Calculations on tris(acetylacetonato)ruthenium adsorbed on OH-terminated amorphous Ta₂O₅ (4.7 OH nm⁻²) (at a gas pressure of 10 Pa, in a 1.27 nm² simulation cell) with transition-state theory on HSE06-D3(BJ)//r²SCAN+rVV10 (remark: not checked against measurements; crowded by its periodic images; one patch of a glass that a learned potential made; the slab has a lower form) yield a log10 of the equilibrium fractional coverage by the intact molecule, ignoring reactions (250 °C) of 0.0.
Calculations on Co_i (intralayer) in free-standing monolayer 1T-PtSe₂ with dielectric-dependent range-separated hybrid r²SCAN (remark: such values missed their lab check) yield a transition level above valence band (0/-1) of 1.67 eV, a transition level below conduction band (0/-1) of 0.81 eV and a transition level relative to the vacuum level (0/-1) of -4.78 eV.
With r²SCAN+rVV10, we obtain for HCl on α-quartz SiO₂(0001) with 9.7 F per nm² (coverage 0.70 × 10¹⁴ cm⁻², molecular state) a net Bader charge on the adsorbate of 0.02 e and a vacuum level shift on adsorption of 0.06 eV.
With HSE06-D3//r²SCAN+rVV10, we obtain for COS adsorbed on OH-terminated amorphous HfO₂ (6.7 OH nm⁻²) (coverage 0.84 × 10¹⁴ cm⁻², molecular state) (remark: not checked against measurements; one small patch, and a learned potential made the glass) an adsorption energy (negative if bound) of -0.61 eV.
With DFT-HSE06, we obtain for F_O in amorphous In-Ga-Zn-O (In:Ga:Zn = 5:1:6) (O site, original bond lengths In–O 2.03 Å, Zn–O 2.05 Å, In–O 2.09 Å, Zn–O 2.44 Å, E_F at the CBM, referenced to ½F₂ and ½O₂) (remark: a learned potential made the glass; not checked against measurements; one site in one model) a formation energy (charge +1) of -1.48 eV.
Calculations on rutile-phase TiO₂ (coherent (111) epitaxy on RhO₂, no misfit relaxation, film symmetry C2/m) with DD-PBE0 on r²SCAN+rVV10 geometries (remark: not checked against measurements; its symmetry isn't settled) yield a calculated band gap of 3.07 eV.
With r²SCAN ΔSCF, we obtain for an In atom (with a share of the trapped electrons; neighbours O at 2.10, 2.11, 2.23 and 2.36 Å; nearest metal In at 2.70 Å; 1.76 Å from the defect) at an O vacancy (charge 0; the missing O was bonded to 2 In and 1 Zn; nearest metals In at 1.8 Å, In at 1.8 Å, Zn at 2.9 Å, Zn at 3.4 Å and Ga at 3.6 Å) in am-InGaZnO₄ (remark: not checked against measurements; a learned potential made the glass) a core-level In 3d binding-energy shift (relative to its element's mean in the defect-free film) of -0.47 eV.
With transition-state theory on rev-vdW-DF2//r²SCAN+rVV10, we obtain for the reaction [C6H6N]* + Mo(CO)6 → [C6H6N]Mo(CO)5* + CO at a full inhibitor layer of aniline (bound by aniline + OH* → C6H6N* + H2O; 4.5 per nm²), less one molecule per cell, on OH-terminated amorphous Al₂O₃ (7.2 OH nm⁻²) (at a gas pressure of 10 Pa, in a 1.11 nm² simulation cell) (remark: not checked against measurements; one patch of a glass that a learned potential made; the slab has a lower form; with estimated vibrations) a Arrhenius activation energy of the reaction from the adsorbed state (250 °C) of 1.91 eV, a log10 of the rate constant of the reaction from the adsorbed state in s⁻¹ (250 °C) of -6.1, a log10 of the reverse rate constant in s⁻¹ (250 °C) of 6.0 and a log10 of the reaction probability per collision (250 °C) of -19.6.